r²SCAN+U+rVV10 gives CoWO7Se (Cm, #8) a largest local moment of 2.61 Bohr magnetons, a magnetisation μ_0M of 0.00 T and a magnetic energy difference ΔE = E_other − E_FM (lowest-energy other order) of -2 meV per magnetic atom.
DFT-r2SCAN gives Ir2HfBa4O12 (R-3m, #166) (remark: the magnetic order is undecided) a largest local moment of 0.99 Bohr magnetons and a magnetisation μ_0M of 0.00 T.
DFT-r2SCAN gives Ru5Co2 (C2/m, #12) a largest local moment of 2.06 Bohr magnetons and a modulus of the electron spin polarization P(E_F) of 16 %.
r²SCAN+U gives NiMg2LiO4 (C2/m, #12) a largest local moment of 1.01 Bohr magnetons, a magnetisation μ_0M of 0.00 T and a magnetic energy difference ΔE = E_other − E_FM (lowest-energy other order) of -4 meV per magnetic atom.
DFT-r2SCAN predicts that AlCoMn (Imma, #74) has a largest local moment of 3.80 Bohr magnetons, a magnetisation μ_0M of 0.00 T, a modulus of the electron spin polarization P(E_F) of 0.00 % and a magnetic energy difference ΔE = E_other − E_FM (lowest-energy other order) of -19.6 meV per magnetic atom.
DFT-r2SCAN gives Al2AgCr (P4/mmm, #123) a largest local moment of 2.48 Bohr magnetons, a magnetisation μ_0M of 0.00 T, a modulus of the electron spin polarization P(E_F) of 0.00 % and a magnetic energy difference ΔE = E_other − E_FM (lowest-energy other order) of -21 meV per magnetic atom.
DFT-r2SCAN gives Ni3FeGe3As (Pm, #6) a largest local moment of 1.74 Bohr magnetons, a magnetisation μ_0M of 0.00 T, a modulus of the electron spin polarization P(E_F) of 0.00 % and a magnetic energy difference ΔE = E_other − E_FM (lowest-energy other order) of -10 meV per magnetic atom.
DFT-r2SCAN gives CaTiC (P-3m1) (remark: the magnetic order is undecided) a largest local moment of 0.09 Bohr magnetons, a magnetisation μ_0M of 0.06 T and a modulus of the electron spin polarization P(E_F) of 1 %.